## rhombohedral Ta₃Mo₄ intermetallic (space group R3̄m), (101̄1) surface plane, thickness t = 11.4 Å
HSE06 results
remark: doubtful: it includes the strain energy of another functional's geometry
γ_surf: 3.49 J m⁻²

## hexagonal Ti₄Al₃ intermetallic (space group P6₃/m), (0001) surface plane, thickness t = 6.7 Å
PBEsol results
γ_surf: 1.94 J m⁻²